DFT results

BEEF-vdW gives Pt5Zn (C2/m) a mean density of states in a window of roughly ±0.2 eV centred on E_F of 1.119 states/eV per atom.
TM gives SbY (P63/mmc) an E_form of -1.09 eV/atom. As measured, SbY (NaCl type, Fm-3m) has a formation enthalpy of -50 kcal/mol.
LDA predicts that AgAlSTe (I212121) has a theoretical band gap of 0.96 eV.
r²SCAN+SOC predicts that Ge3Nb4Ni4Si (I4mm) (+1.5% uniaxial deformation along [110], cell otherwise fixed) has a theoretical band gap of 0.00 eV.
HSE06 gives Ag2MgSe4Sn (P-42m) (uniaxial [001] strain of -3%) a cell volume per atom of 27.4 Å3/atom.
GAM gives AsHSr (P21/m) a cell volume per atom of 23.8 Å3/atom.
r2SCAN predicts that Mg3SSe2 (Immm) (P = 10 GPa) has a unit cell dimension a of 3.659 Å, a lattice constant b of 5.182 Å, a lattice parameter c of 10.99 Å, a ρ_calc of 4.191 g/cc, a mean distance to the closest neighbouring atom of 2.559 Å and a shortest S nearest-neighbour distance of 2.525 Å.
r²SCAN+D3(BJ) gives Ca2AlO4 (I4/mmm) a cell volume per atom of 11.3 Å3/atom.